crystal; space group; case; theory; electron affinity [eV]
monoclinic CaZnAs (calcium zinc arsenide); C2/m; (010) facet, film thickness 10.5 Å; HSE12s; 2.77